Calculated properties

## ZrGeSi4N8 (No. 216)
DFT-PBEsol results
static dielectric constant: 15